First-principles data

clean InP(110) surface, Ru atom (bonded to 4 O) of intact adsorbed RuO4, coverage 0.68 per nm²; r²SCAN ΔSCF on r²SCAN+rVV10 geometries (remark: not checked against measurements; partly dissociated, with a bond stretched by over 18%; at best metastable, as a reacted form is lower; less sure for a transition metal in a compound); initial-state part of the Ru 3d5/2 shift (relative to Ru bonded to 4 O in gaseous RuO4) -5.27 eV